According to r2SCAN meta-GGA, Ba2LaAgF8 (space group I4/mmm, No. 139) has a volume of 18 Å^3/atom. At the r2SCAN meta-GGA level, CsCl-type YAl shows a volume of 23 Å^3/atom. At the r²SCAN+rVV10 level, Th3In (space group Pm-3m, No. 221) shows a volume of 30 Å^3/atom. At the r²SCAN+D4 level, SiSe (space group R3m) shows a volume of 21 Å^3/atom. At the r2SCAN meta-GGA level, LiCuGe (space group P-6m2) shows a volume of 14 Å^3/atom. According to r²SCAN+rVV10, YInS3 (space group P21/m) has a volume of 27 Å^3/atom. At the r²SCAN+rVV10 level, BiScS3 (space group Pnma, No. 62) shows a volume of 23 Å^3/atom. At the r²SCAN+rVV10 level, LiBa4Bi3O11 (space group Amm2, No. 38) shows a volume of 17 Å^3/atom. According to r2SCAN meta-GGA, Sc3Sn (space group P63/mmc) has a volume of 23 Å^3/atom. At the r2SCAN meta-GGA level, Y4C5 (space group Pbam, No. 55) shows a volume of 16 Å^3/atom. According to r2SCAN meta-GGA, MgHgSeS (space group P3m1) has a volume of 26 Å^3/atom. At the r2SCAN meta-GGA level, Ba2Ag3InSn4 (space group C2, No. 5) shows a volume of 28 Å^3/atom.